compound; space group; method; result
cubic Na₃As (sodium arsenide); Fm3̄m, cubic; r2SCAN with spin–orbit coupling; "valence-band ΔSO 0.23 eV; energy separation of the spin-split valence bands 0.00 meV; spin-splitting coefficient αVB 0.00 eV Å; spin splitting ΔCB 0.00 meV; CB spin-splitting coefficient α 0.00 eV Å"
cubic KSrYWO₆; F4̄3m, cubic; r2SCAN with spin–orbit coupling; "valence-band ΔSO 0.018 eV; energy separation of the spin-split valence bands 0.00 meV; spin splitting ΔCB 0.00 meV"
B3 MgTe; -; r2SCAN with spin–orbit coupling; "valence-band ΔSO 0.83 eV; energy separation of the spin-split valence bands 0.00 meV; spin splitting ΔCB 0.00 meV"
hexagonal AcHTe; P6̄m2, hexagonal; r2SCAN with spin–orbit coupling; "valence-band ΔSO 0.63 eV; energy separation of the spin-split valence bands 21 meV; spin-splitting coefficient αVB 0.13 eV Å; spin splitting ΔCB 0.00 meV"
monoclinic MgIn₂Te₂Se₂; C2, monoclinic; r2SCAN with spin–orbit coupling; "valence-band ΔSO 0.61 eV; energy separation of the spin-split valence bands 0.00 meV; spin-splitting coefficient αVB 0.15 eV Å; spin splitting ΔCB 0.00 meV; CB spin-splitting coefficient α 0.14 eV Å"
ZnInGaTeSe3; P1; r2SCAN with spin–orbit coupling; "valence-band ΔSO 0.51 eV; energy separation of the spin-split valence bands 0.00 meV; spin-splitting coefficient αVB 0.12 eV Å; spin splitting ΔCB 2 meV; CB spin-splitting coefficient α 0.25 eV Å"
rhombohedral Ra₂TeS; R3̄m, rhombohedral; r2SCAN with spin–orbit coupling; "valence-band ΔSO 0.69 eV; energy separation of the spin-split valence bands 0.00 meV; spin-splitting coefficient αVB 0.00 eV Å; spin splitting ΔCB 0.00 meV; CB spin-splitting coefficient α 0.00 eV Å"
ZnBeTe2; I-42d; r2SCAN with spin–orbit coupling; "valence-band ΔSO 0.90 eV; energy separation of the spin-split valence bands 0.00 meV; spin splitting ΔCB 2 meV"
rhombohedral YInSe₃ (yttrium indium selenide); R3m, rhombohedral; r2SCAN with spin–orbit coupling; "valence-band ΔSO 0.37 eV; energy separation of the spin-split valence bands 0.00 meV; spin splitting ΔCB 10 meV; CB spin-splitting coefficient α 0.39 eV Å"
orthorhombic ZnGeAsP; I2₁2₁2₁, orthorhombic; r2SCAN with spin–orbit coupling; "valence-band ΔSO 0.20 eV; energy separation of the spin-split valence bands 2 meV; spin-splitting coefficient αVB 0.21 eV Å; spin splitting ΔCB 0.00 meV; CB spin-splitting coefficient α 0.12 eV Å"
monoclinic Li₂Ba₂ThS₅ (lithium barium thorium sulfide); C2/m, monoclinic; r2SCAN with spin–orbit coupling; "valence-band ΔSO 0.11 eV; energy separation of the spin-split valence bands 0.00 meV; spin-splitting coefficient αVB 0.00 eV Å; spin splitting ΔCB 0.00 meV; CB spin-splitting coefficient α 0.00 eV Å"
monoclinic Ba₃SeS₂; C2/c, monoclinic; r2SCAN with spin–orbit coupling; "valence-band ΔSO 0.26 eV; energy separation of the spin-split valence bands 0.00 meV; spin-splitting coefficient αVB 0.00 eV Å; spin splitting ΔCB 0.00 meV; CB spin-splitting coefficient α 0.00 eV Å"